First-principles data

| formula | symmetry | system | functional | remark | result |
|---|---|---|---|---|---|
| gadolinium(II) oxide | R$\bar{3}$m | - | r²SCAN+rVV10 | - | net magnetization 0.0 μ_B/atom |
| VFe7RuPd | P4mm | - | DFT (r2SCAN) | - | enthalpy of formation -0.1 eV atom⁻¹ |
| Nb$_{2}$TaN$_{3}$ | P$\bar{6}$m2 | - | DFT (r2SCAN) | - | D$_{calc}$ 10.44 g/cm³; energy above the convex hull of competing phases 14 meV atom⁻¹; cohesive energy 7.20 eV atom⁻¹; density of states at the Fermi energy 0.05 per eV per atom |
| CaSnO3 | Pnma | - | r²SCAN+rVV10 | - | net magnetization 0.0 μ_B/atom |
| La2RuN3 | Immm | (001) surface | DFT (r2SCAN) | - | WF 2.5 eV |
| Al5NiEr6O18 | P-1, No. 2 | - | DFT (r2SCAN) | - | enthalpy of formation -3.5 eV atom⁻¹ |
| CsKSi2 | I41/acd | (112) surface | r²SCAN+rVV10 | about 0.5 eV more on a face of like energy | semilocal IP 2.36 eV; semilocal electron affinity χ = E$_{vac}$ − E$_{C}$ 0.85 eV |
| Ti$_{2}$ON$_{2}$ | P1 | (11$\bar{3}$) surface plane | DFT (r2SCAN) | - | E$_{surf}$ 1.2 J/m2 |
| cubic strontium titanium trioxide | Pm$\bar{3}$m | (210) surface plane | r²SCAN+rVV10 | - | E$_{surf}$ 1.5 J/m2 |
| cubic perovskite NbBaO$_{3}$ | - | - | DFT (r2SCAN) | - | D$_{calc}$ 6.70 g/cm³; cohesive energy 6.51 eV atom⁻¹; density of states at the Fermi energy 0.249 per eV per atom |
| TaZrBC | Cmcm | (111) surface plane, slab: large | the study of adsorption in BEEF-vdW (on RPBE's structures) | - | BEEF-vdW ensemble standard deviation of the CO adsorption energy 0.32 eV |
| Sm$_{2}$Pr$_{3}$Ge$_{3}$ | P6$_{3}$/mcm | (0001) surface plane | DFT (r2SCAN) | - | WF 2.4 eV |